Calculated properties

1. C10H12N2O5 (P21): r²SCAN+rVV10 per-atom electron population of the occupied N(2p) states 3.5, VBM-referenced center of mass of the occupied N 2p partial DOS -4.65 eV
2. Ag8SeF6 (R-3): r2SCAN (remark: elastically unstable) elastic constant C15 -4.9 GPa
3. Ta2CrRu5B2 (P4/mbm): r2SCAN mean Bader basin volume V_Bader of Ta 12.8 Å³, mean Bader basin volume V_Bader of Cr 9.9 Å³, mean Bader basin volume V_Bader of Ru 15.4 Å³, mean Bader basin volume V_Bader of B 7.1 Å³
4. AgIn5O8 (F-43m): r2SCAN interband ε_2 at 3 eV 1.0, interband ε_2 at 5 eV 1.9
5. Mg2Pt3Ge2 (R3m): r2SCAN computed fundamental gap including spin–orbit effects 0.00 eV
6. ilmenite sodium bismuthate(V): r2SCAN average QTAIM charge of Na 0.89 e, average QTAIM charge of Bi 2.56 e, average QTAIM charge of O -1.15 e
7. zinc pyroarsenate (C2/c): r2SCAN elastic constant C44 53.0 GPa, elastic constant C55 44.3 GPa, elastic constant C66 31.9 GPa, elastic constant C15 -32.4 GPa, elastic constant C25 -23.4 GPa, elastic constant C35 -25.2 GPa
8. CePuAs2 (P4/mmm): r²SCAN+rVV10 product of resistivity and electron mean free path along the least favourable axis 77.8 ×10⁻¹⁶ Ω m²